Computed values

C12H19NO2 in Cc
functional: r2SCAN + spin-orbit coupling
hole-band spin splitting: 0.00 meV
spin-orbit-induced spin splitting in the conduction band: 0.00 meV

tetragonal K2SrGeO4 in I-4
functional: r2SCAN + spin-orbit coupling
hole-band spin splitting: 11 meV
spin-orbit-induced spin splitting in the conduction band: 0.00 meV

K3YF6 in P21/c
functional: r2SCAN + spin-orbit coupling
hole-band spin splitting: 0.00 meV
valence-band linear Rashba/Dresselhaus spin-splitting coefficient: 0.00 eV Å
spin-orbit-induced spin splitting in the conduction band: 0.00 meV
conduction-band spin-splitting coefficient α: 0.00 eV Å

monoclinic Al2O3 in C2/c
functional: r2SCAN + spin-orbit coupling
hole-band spin splitting: 0.00 meV
valence-band linear Rashba/Dresselhaus spin-splitting coefficient: 0.00 eV Å
spin-orbit-induced spin splitting in the conduction band: 0.00 meV
conduction-band spin-splitting coefficient α: 0.00 eV Å